Simulation summary

[PET-OMAD-S (machine-learned potential)] tetragonal Ag3PdAl3 (I4mm) (remark: doubtful: the cell and its end members may not have kept one structure): energy of mixing from Ag4Al3 and Pd4Al3 in the Immm structure = -25.43 meV/atom